Simulation summary

tetragonal Th2GaAs (P4/mmm) by r²SCAN → volume 27.8 Å³ per atom
tetragonal Zn3S2F2 (I-4m2) by HSE → calculated least direct gap 3.63 eV
BaTm2NiO5 (P4/mbm) by r²SCAN → bulk modulus 166 GPa
Y2O2BrCl (P4mm) by HSE06+D3 → volume 17.4 Å³ per atom
cubic Sr4P6ON12 (I-43m) by r²SCAN → calculated least direct gap 4.25 eV
trirutile ZnSb2O6 (101) surface by r2SCAN+rVV10 → surface energy 1.66 J/m²
orthorhombic MoAs2 (Cmc2_1) by r²SCAN → density 7.96 g/cm³, energy above competing phases 30 meV/atom, cohesive energy 4.03 eV/atom, states at Fermi level 0.17 per eV per atom
trigonal EuSn2P2 (P-3m1) by r²SCAN → calculated band gap 0.00 eV
hexagonal Ni4GeSi (P-6) by r²SCAN → formation energy -0.40 eV per atom
Sr2HgBr6 (R-3) by rev-vdW-DF2 → calculated band gap 2.09 eV
vacancy-ordered double perovskite Cs2ZrI6 by r2SCAN+rVV10 → density 4.76 g/cm³, energy above competing phases -83 meV/atom, cohesive energy 3.28 eV/atom
orthorhombic CsCuO (Cmcm) by HSE → calculated band gap 2.20 eV